DFT results

* reaction Mo(CH2CHCH2)Cp(CO)2* → Mo(CH2CHCH2)(CO)2* + (Cp)* on Mo(321) precovered with 10.8 H per nm², A = 1.67 nm²: rev-vdW-DF2 (remark: this method missed its lab check on clean surfaces' barriers; the barrier may be too high, as the path starts above the reactants' lowest state; the clean surface was searched harder than the layer) TS energy shift, covered minus clean surface, gas-referenced 2.54 eV
* IrF6* + B* → IrF5* + BF* on Ir(111) predosed to 21.3 B per nm², A = 1.03 nm²: rev-vdW-DF2 (remark: this method missed its lab check on clean surfaces' barriers; the surface itself rearranges; the search may have missed a lower arrangement of the layer; the clean surface's value is doubtful; the barrier may be too low, as DFT didn't follow the whole path; only an estimate, as no saddle converged; it binds differently on the clean surface) TS energy shift, covered minus clean surface, gas-referenced -1.50 eV
* HCOOH* → CHOH* + O* step on an Ru(10-15) slab with 1.2 chd per nm² already adsorbed, 1.69 nm² cell, chd: 1,3-cyclohexadiene: r2SCAN+rVV10//rev-vdW-DF2 (remark: the same calculation in rev-vdW-DF2 missed its lab check on clean surfaces' barriers; the clean surface was searched harder than the layer; the clean surface's cell may differ in width) TS energy shift, covered minus clean surface, gas-referenced 0.10 eV
* reaction Rh(C2H4)2(Cp)* → Rh(cyclo[CCHCHCHCH])(C2H4)2* + H* on Rh(211) precovered with 1.7 (Cp) per nm², A = 1.78 nm²: RPBE//rev-vdW-DF2 (remark: the layer rearranges into a higher form than its reference, and a lower one may exist; the search may have missed a lower arrangement of the layer; the clean surface was searched harder than the layer; the clean surface's value is doubtful) TS energy shift, covered minus clean surface, gas-referenced 1.41 eV